First-principles data

crystal	system	functional	remark	result
bare wurtzite ZnO(10-10) surface	surface O atom (bonded to H and 3 Zn; level with the adsorbate-free surface's top heavy atom) beside reacted HCOOH (split into CHO2 (on Zn) and H (on O)), θ = 0.75 nm⁻²	HSE06 ΔSCF on r2SCAN+rVV10 geometries	other products may be lower	O 1s core-level binding energy (CLBE, from the surface's pre-adsorption vacuum level, aligned to one measured peak) 537.59 eV; O 1s binding energy shift relative to the substrate peak 2.22 eV
clean In0.5Ga0.5As(110)	O atom (bonded to O, and to As of the surface) of intact adsorbed O2, θ = 0.69 nm⁻²	r2SCAN ΔSCF on r2SCAN+rVV10 geometries	its lab check passed, but had no case like this; the alloy is an ordered stand-in; a bond of the surface opens; less sure, as electrons probably drifted into a level that the hole pulls down	O 1s core-level binding energy (CLBE, from the surface's pre-adsorption vacuum level, aligned to one measured peak) 536.51 eV
bare rutile TiO2(110)	surface O atom (bonded to 3 Ti, and to Ti of the adsorbate; 1.2 Å below the adsorbate-free surface's top heavy atom) beside the adsorbed product of the step TiCl4 → TiCl3* + Cl*, coverage 0.87 per nm²	r2SCAN ΔSCF on r2SCAN+rVV10 geometries	its lab check passed, but had no case like this; the product may have lower forms	O 1s core-level binding energy (CLBE, from the surface's pre-adsorption vacuum level, aligned to one measured peak) 536.15 eV; O 1s binding energy shift relative to the substrate peak 0.09 eV; O 1s initial-state shift vs. the substrate line 0.02 eV; O 1s XPS shift due to final-state effects, measured from the substrate's own peak 0.07 eV
bare α-Al2O3(1-102)	O atom (bonded to H and C, and to Al of the surface; donating an H bond to O) of intact adsorbed MeOH, coverage 0.82 per nm²	HSE06 ΔSCF on r2SCAN+rVV10 geometries	-	O 1s core-level binding energy (CLBE, from the surface's pre-adsorption vacuum level, aligned to one measured peak) 538.67 eV; O 1s binding energy shift relative to the substrate peak 2.76 eV
hydroxylated monoclinic HfO2(001) surface (7.6 bridging OH/nm²)	O atom (in CHO2; bonded to C, and to Hf of the surface) of reacted HCOOH (split into CHO2 (on Hf) and H (on O)), θ = 0.95 nm⁻²	r2SCAN ΔSCF on r2SCAN+rVV10 geometries	its lab check passed, but had no case like this; other products may be lower	O 1s core-level binding energy (CLBE, from the surface's pre-adsorption vacuum level, aligned to one measured peak) 537.07 eV; O 1s binding energy shift relative to the substrate peak 1.77 eV; O 1s initial-state shift vs. the substrate line 0.54 eV; O 1s XPS shift due to final-state effects, measured from the substrate's own peak 1.23 eV
bare CoSi2(111), ending in a Si-Co-Si trilayer	O atom (bonded to W, and to Si of the surface) of intact adsorbed WOCl4, coverage 0.91 per nm²	RPBE ΔSCF on r2SCAN+rVV10 geometries	its lab check passed, but had no case like this; partly dissociated, with a bond stretched by over 18%; at best metastable, as a reacted form is lower	O 1s core-level binding energy (CLBE, Fermi-level reference, aligned to one measured peak) 530.85 eV
hydroxylated bixbyite Y2O3(111), with 3.1 bridging OH per nm²	surface O atom (bonded to 3 Y, and to Hf of the adsorbate; 0.6 Å below the adsorbate-free surface's top heavy atom; one of 3 alike) beside reacted HfCl4 (split into Cl3Hf (on O and Y) and Cl (on Y)), coverage 0.52 per nm²	PBEsol ΔSCF on r2SCAN+rVV10 geometries	its lab check passed, but had no case like this; other products may be lower	O 1s core-level binding energy (CLBE, from the surface's pre-adsorption vacuum level, aligned to one measured peak) 533.75 eV; O 1s binding energy shift relative to the substrate peak 0.60 eV
bare (110)-oriented copper surface	O atom (in CO; bonded to C) of the adsorbed product of the step CoCp(CO)2 → Co(C5H5)(CO)* + CO*, θ = 0.93 nm⁻²	r2SCAN ΔSCF on r2SCAN+rVV10 geometries	its lab check passed, but had no case like this; the product may have lower forms	O 1s core-level binding energy (CLBE, Fermi-level reference, aligned to one measured peak) 532.90 eV
Ir(111)-(2×2) with 0.25 ML of O in fcc sites	surface O atom (bonded to Ir, and to C of the adsorbate; 0.9 Å above the adsorbate-free surface's top heavy atom) beside intact adsorbed CF3, θ = 0.98 nm⁻²	RPBE ΔSCF on r2SCAN+rVV10 geometries	its lab check passed, but had no case like this; a bond of the surface opens	O 1s core-level binding energy (CLBE, Fermi-level reference, aligned to one measured peak) 531.02 eV
hydroxylated monoclinic ZrO2(-111) surface (4.5 bridging OH/nm²)	surface O atom (bonded to H and Zr, and to Al of the adsorbate; 0.4 Å above the adsorbate-free surface's top heavy atom) beside intact adsorbed AlMe2(OiPr), θ = 0.75 nm⁻²	PBEsol ΔSCF on r2SCAN+rVV10 geometries	its lab check passed, but had no case like this; a bond of the surface opens	O 1s core-level binding energy (CLBE, from the surface's pre-adsorption vacuum level, aligned to one measured peak) 536.94 eV; O 1s binding energy shift relative to the substrate peak 2.11 eV
adsorbate-free hexagonal La2O3(0001)	surface O atom (bonded to 3 La, and to Si of the adsorbate; 0.7 Å above the adsorbate-free surface's top heavy atom; one of 2 alike) beside reacted Si2Cl6 (split into Cl4Si2 (on La and O) and 2 × Cl (on La)), θ = 0.83 nm⁻²	PBEsol ΔSCF on r2SCAN+rVV10 geometries	its lab check passed, but had no case like this; other products may be lower; a little less sure, as it converged slowly	O 1s core-level binding energy (CLBE, from the surface's pre-adsorption vacuum level, aligned to one measured peak) 535.42 eV
distorted cubic TaN(100) without adsorbates	O atom (bonded to Mo, and to Ta of the surface) of intact adsorbed MoOCl4, θ = 0.65 nm⁻²	RPBE ΔSCF on r2SCAN+rVV10 geometries	its lab check passed, but had no case like this; the thin slab distorts; the surface is metastable, as it has a lower form; partly dissociated, with a bond stretched by over 18%; the slab is probably too thin, so it may be 0.4 eV off; at best metastable, as a reacted form is lower	O 1s core-level binding energy (CLBE, Fermi-level reference, aligned to one measured peak) 529.80 eV
monoclinic HfO2(010) between TiN(001) electrodes	O atom (bonded to 3 Hf at 2.02 to 2.26 Å; 2.4 Å from the defect's centre; 4.5 Å into the monoclinic HfO2(010) from the electrode's outer plane) at an O vacancy (4.4 Å into the monoclinic HfO2(010) from the electrode's outer plane) in a stack	r2SCAN ΔSCF	atoms' shifts narrowly missed their lab check; one small model of the interface; the stack has a lower, rebuilt form; the oxide's binding energies are probably too high	O 1s XPS peak position in binding energy (E_F = 0, calibrated to one measured peak) 531.08 eV
α-cristobalite SiO2(101) with 4.9 Q³ silanols/nm²	O atom (in C4H10GaO3; bonded to 2 O) of the adsorbed product of the step O-GaEt2* + O3 → O-GaEt(CH2CH2-OOOH)* (earlier: GaEt3 binds at O-H and loses Et as C2H6), θ = 0.61 nm⁻²	HSE06 ΔSCF on r2SCAN+rVV10 geometries	its lab check passed, but had no case like this; the product may have lower forms; less sure, as electrons probably drifted into a level that the hole pulls down	O 1s core-level binding energy (CLBE, from the surface's pre-adsorption vacuum level, aligned to one measured peak) 540.57 eV; O 1s binding energy shift relative to the substrate peak 2.61 eV
bare (110)-oriented molybdenum surface	O atom (bonded to C and Ru, and to 2 Mo of the surface) of intact adsorbed Ru(acac)3, θ = 0.65 nm⁻²	PBEsol ΔSCF on r2SCAN+rVV10 geometries	its lab check passed, but had no case like this; partly dissociated, with a bond stretched by over 18%; at best metastable, as a reacted form is lower	O 1s core-level binding energy (CLBE, Fermi-level reference, aligned to one measured peak) 531.96 eV
amorphous SiO2 capacitor with Ru(0001) electrodes and 1.1 excess O atoms per nm²	O atom (bonded to 1 Si at 1.66 Å, 1 Al at 1.88 Å and 1 Ru at 2.20 Å; bonded to the added Al; 1.6 Å into the amorphous SiO2 from the electrode's outer plane) at Al on Ru's site (in the electrode's outer plane) in a stack	r2SCAN ΔSCF	atoms' shifts narrowly missed their lab check; one small model of the interface; the oxide's binding energies are probably too high	O 1s XPS peak position in binding energy (E_F = 0, calibrated to one measured peak) 530.80 eV
OH-terminated bixbyite In2O3(111) with a bridging OH density of 3.4 nm⁻²	surface O atom (bonded to 3 In, and to Mg of the adsorbate; 0.4 Å below the adsorbate-free surface's top heavy atom) beside the adsorbed product of the step O-H* + MgCp2 → O-Mg(C5H5)* + CpH, θ = 0.56 nm⁻²	r2SCAN ΔSCF on r2SCAN+rVV10 geometries	its lab check passed, but had no case like this; the product may have lower forms	O 1s core-level binding energy (CLBE, from the surface's pre-adsorption vacuum level, aligned to one measured peak) 533.93 eV; O 1s binding energy shift relative to the substrate peak 0.06 eV; O 1s initial-state shift vs. the substrate line -0.18 eV; O 1s XPS shift due to final-state effects, measured from the substrate's own peak 0.24 eV
bare (111)-oriented rhodium surface	O atom (bonded to 3 Rh of the surface) of the adsorbed product of the step OMe* → O* + CH3* (earlier: OMe is adsorbed alone), θ = 1.01 nm⁻²	r2SCAN ΔSCF on r2SCAN+rVV10 geometries	the product may have lower forms	O 1s core-level binding energy (CLBE, Fermi-level reference, aligned to one measured peak) 529.75 eV
amorphous SiO2 between Mo(110) electrodes with 1.8 more O per nm²	O atom (bonded to 2 Mo at 1.97 to 2.08 Å and 1 La at 2.21 Å; bonded to the added La; 1.3 Å outside the electrode's outer plane) at La on Mo's site (1.6 Å into the amorphous SiO2 from the electrode's outer plane) in a stack	PBEsol ΔSCF on r2SCAN geometries	atoms' shifts narrowly missed their lab check; one small model of the interface; the stack has a lower, rebuilt form; includes a wider rearrangement of the stack; atoms move off their sites; the oxide's binding energies are probably too high	O 1s XPS peak position in binding energy (E_F = 0, calibrated to one measured peak) 530.31 eV
bare (111)-oriented nickel surface	O atom (in C6H5CoO; bonded to C, and to Ni of the surface) of the adsorbed product of the step CoCp(CO)2 → Co(C5H5)(CO)* + CO*, θ = 1.20 nm⁻²	RPBE ΔSCF on r2SCAN+rVV10 geometries	its lab check passed, but had no case like this; the product may have lower forms	O 1s core-level binding energy (CLBE, Fermi-level reference, aligned to one measured peak) 530.84 eV
OH/H-terminated AlN(10-10) (one OH on each top-layer Al, one H on each top-layer N)	surface O atom (bonded to 2 H and Al; donating 2 H bonds to O; level with the adsorbate-free surface's top heavy atom) beside reacted WF6 (turned into F6OW (with O from the slab, on Al)), θ = 1.08 nm⁻²	r2SCAN ΔSCF on r2SCAN+rVV10 geometries	its lab check passed, but had no case like this; the surface is metastable, as it has a lower form; other products may be lower	O 1s core-level binding energy (CLBE, from the surface's pre-adsorption vacuum level, aligned to one measured peak) 538.95 eV
adsorbate-free β-Ga2O3(010)	surface O atom (bonded to 2 Ga, and to Al of the adsorbate; 0.4 Å above the adsorbate-free surface's top heavy atom) beside reacted AlEt3 (split into C4H10Al (on Ga and O) and C2H5 (on Ga)), θ = 0.73 nm⁻²	HSE06 ΔSCF on r2SCAN+rVV10 geometries	its lab check passed, but had no case like this; the surface is metastable, as it has a lower form; other products may be lower	O 1s core-level binding energy (CLBE, from the surface's pre-adsorption vacuum level, aligned to one measured peak) 537.73 eV; O 1s binding energy shift relative to the substrate peak 1.44 eV
o-phase Hf0.5Zr0.5O2 with W(001) top and bottom electrodes and 6.0 added O per nm²	O atom (bonded to 1 Hf at 2.05 Å and 2 W at 2.07 to 2.14 Å; 0.1 Å from the defect's centre; 1.4 Å outside the electrode's outer plane that the polarization points away from) at an O vacancy (1.4 Å outside the electrode's outer plane that the polarization points away from) in a stack	LAK ΔSCF on r2SCAN geometries	atoms' shifts narrowly missed their lab check; one small model of the interface; the stack has a lower, rebuilt form; atoms move off their sites; the defect has rebonded away from its first site; the oxide's binding energies are probably too high	O 1s XPS peak position in binding energy (E_F = 0, calibrated to one measured peak) 530.47 eV
amorphous Si3N4 bearing 4.3 NH2 groups and 4.3 NH groups per square nanometer	O atom (in C11H20O2; bonded to H and C; donating an H bond to O) of reacted 2,2,6,6-tetramethyl-3,5-heptanedione (enol) (inserted into a surface Si-N bond), θ = 0.43 nm⁻²	HSE06 ΔSCF on r2SCAN+rVV10 geometries	its lab check passed, but had no case like this; one small patch, and a learned potential made the glass; the surface is metastable, as it has a lower form; other products may be lower	O 1s core-level binding energy (CLBE, from the surface's pre-adsorption vacuum level, aligned to one measured peak) 536.76 eV